DFT results

Q: What does PBE+D3(BJ) give for HfReS3Se [P3m1]?
A: The density is 7.492 g/cm³, the mean distance to the nearest neighbour is 2.486 Å, the lattice constant a is 3.397 Å, the lattice constant c is 11.97 Å and the mean distance from the Hf site to its 6 nearest neighbours is 2.576 Å.

Task: estimate the DFT (PBE) result for AgAu3BiIn [P-6m2].
Answer: density 13.23 g/cm³, mean distance to the nearest neighbour 2.878 Å, lattice constant a 5.032 Å, lattice constant c 5.851 Å and mean distance from the Au site to its first shell of neighbours 3.067 Å

In the lab, AsFe2 (P4/nmm) shows a = 3.627, c = 5.973 Å (Cu2Sb type).
Q: What does DFT (LDA) give for AsFe2 [P4/nmm]?
A: The density is 8.751 g/cm³, the mean distance to the nearest neighbour is 2.313 Å, the lattice constant a is 3.517 Å, the lattice constant c is 5.726 Å and the mean distance from the Fe site to its first shell of neighbours is 2.489 Å.

Task: estimate the DFT (PBEsol) result for Cd4Mg4SeTe7 [P3m1].
Answer: density 4.782 g/cm³, mean distance to the nearest neighbour 2.736 Å, lattice constant a 9.076 Å, lattice constant c 7.394 Å and mean distance from the Mg site to its 4 nearest neighbours 2.768 Å